Calculated properties

Compound, Symmetry, Case, Theory, Highest spin magnetic moment among all atomic sites [Bohr magnetons]
2H-GaCuO2, P63/mmc, "neutral Cu vacancy, 32-atom cell", GGA-PBE, 0.134